First-principles data

r²SCAN predicts that a V_Y× center in ThSi2-type Si₂Y (in the yttrium-rich limit) has a unrelaxed formation energy of 3.27 eV.
r²SCAN gives MnNb₃Se₆ (101̄1) (space group P6₃22) (terminated by Se over Nb and Se) a work function of 4.56 eV.
r2SCAN+rVV10 predicts that a self-trapped hole polaron in CsKS₃Zr (space group C2/c) has a trapping energy of 0.39 eV, a level above valence band of 1.24 eV, a distortion energy of 0.85 eV and a hopping barrier of 0.20 eV.
r2SCAN with HSE06 band edges gives an Al_Si center in β-NaFeO2-type MgN₂Si (at the chemical potential limit most favorable to the defect) (remark: further charges may be stable) a formation energy with Fermi level at valence band top (charge 0) of 1.89 eV and a formation energy with Fermi level at valence band top (charge -1) of 2.89 eV.